Computed values

formula, theory, remark, enthalpy change of the reaction at 298 K [kJ/mol]
the gas-phase protolysis SiH(N(CH3)2)3 + N2H4 → Si(N(CH3)2)3(NHNH2) + H2, r²SCAN-D4//ωB97X-D3(BJ), -, -64.2
vapor-phase conversion of Ta(C₂H₅)F₄ and Zn(C₂H₅)₂ into Ta(C₂H₅)₂F₃ and Zn(C₂H₅)F by exchange of ligands, CCSD(T)//ωB97X-D3(BJ), not checked against measurements, 65.4